hexagonal Bi2Si3O9 (P63/m), Be replacing Bi, 1 in 4 | HSE06 (remark: doubtful: it includes the strain energy of another functional's geometry) | energy of substitution 0.67 eV
Si4Ge3Sn (Amm2) | HSE06 | computed width of the largest electronic gap close to EF 0.472 eV | computed gap between the highest occupied and lowest unoccupied levels 0.472 eV